Simulation summary

Within GGA-PBEsol, CdMnO₂ in R3̄m (-1.2% biaxial strain parallel to (0001)) is found to have a theoretical band gap of 0.00 eV.
O3-NaCoO₂ (uniaxially strained by +1% along [11̄00]) was studied in GGA-PBEsol (remark: doubtful), where its theoretical band gap equals 0.78 eV.
Within DFT-LDA, Ba3Ti2SnO9 in Cmmm (at 10 GPa) is found to have a theoretical band gap of 2.46 eV.
Within GW (G0W0@PBE), epsilon-FeSi in P213 (remark: doubtful: the step to a band edge, which was taken from another method's bands, may not hold here) is found to have a theoretical band gap of 0.20 eV. Measurements on it find a band gap of 0.05 eV (B20, at low temperature, approximate).
Within HSE, GeBiSbTe₄ in R3m ((0001) in-plane biaxial strain of +2%, no out-of-plane cell relaxation) (remark: doubtful: the step to a band edge, which was taken from another method's bands, may not hold here) is found to have a theoretical band gap of 0.33 eV. Experiment gives unstrained GeBiSbTe4 (trigonal, R-3m) a band gap of 0.2 eV.
Within PBE+U, NaBaTiBiO₆ in F4̄3m (with the lattice vectors of NaBaZrBiO₆) is found to have a theoretical band gap of 0.16 eV.
GaNbO₄ in P4̄m2 was studied in GW (G0W0@PBE), where its theoretical band gap equals 3.56 eV.
Within PBE+D3(BJ), GaBNP in P6̄m2 is found to have a theoretical band gap of 0.29 eV.
spinel Na₂MoO₄ was studied in PBE0@PBE, where its theoretical band gap equals 6.91 eV. In the lab, it shows an optical gap of 4.57 eV (absorption edge from [F(R)hv]^2 plot, UV-Vis diffuse reflectance).
WMoGe₂Si₂ in Cm (+2% biaxial strain parallel to (001)) was studied in GGA-PBE, where its theoretical band gap equals 0.00 eV.
Within DFT-LDA, RhCuAl4 in P4/mmm (at 9 GPa) is found to have a theoretical band gap of 0.00 eV.
Within PBE0, beta-Sb₂Te₃ (at a pressure of 4 GPa) is found to have a theoretical band gap of 0.00 eV. When Sb2Te3 (tetradymite, R-3m) at ambient pressure is measured, the band gap is 0.3 eV (298 K).
Zr₂Se₃S in Cm (+1% biaxial strain parallel to (100)) was studied in HSE06@PBE (remark: doubtful: the step to a band edge, which was taken from another method's bands, may not hold here), where its theoretical band gap equals 1.00 eV.
SnZn5S6 in P3m1 was studied in PBE0, where its theoretical band gap equals 1.84 eV.
Mg₅ZnP₂BiAs in Amm2 was studied in HSE, where its theoretical band gap equals 0.56 eV.
Mg₂ZnO₃ in P3̄m1 (uniaxially strained by +3% along [0001]) was studied in revPBE+D3(BJ), where its theoretical band gap equals 3.04 eV.